HfZrGeSiO8 (No. 82) was studied in MACE-MPA-0 (machine-learned potential), where its elastic constant C44 equals 72.97 GPa, its highest zone-centre vibration of the computed cell equals 795.6 cm⁻¹, its energy of mixing from Hf2GeSiO8 and Zr2GeSiO8 in the I-4 structure equals 1.823 meV/atom, its Poisson's ratio (Hill average) equals 0.317, its longitudinal speed of sound in a polycrystal equals 7.135 km/s and its transverse speed of sound in a polycrystal equals 3.696 km/s. Within MACE-MPA-0 (machine-learned potential), Zn6TeSO4 (Cm) is found to have a volume of 15.5 Å³/atom. Within r2SCAN meta-GGA, In3Al2P3As2 (No. 8) is found to have a lattice constant a of 13.60 Å, a lattice constant b of 4.103 Å, a lattice constant c of 10.05 Å and a β of the conventional cell of 119.4 °. Within r2SCAN meta-GGA, the (100) surface of GaAl2N2As (No. 119) (5.1 Å film) is found to have a work function of 3.85 eV. Within DFT (PBE), a (100)-cut slab of Al2Cu (about 13 Å thick) is found to have a calculated band gap of 0.00 eV. Within PET-OMAD-S (machine-learned potential), In4PNAs2 (No. 6) is found to have a volume of 24.0 Å³/atom. Within SevenNet-0 (machine-learned potential), a neutral V_N center in rock-salt InN (32-atom cell, In-rich) is found to have a formation energy of 1.75 eV. The (100) surface of CoFe (No. 65) (5.6 Å film) was studied in DFT (PBEsol), where its surface energy equals 2.88 J/m2.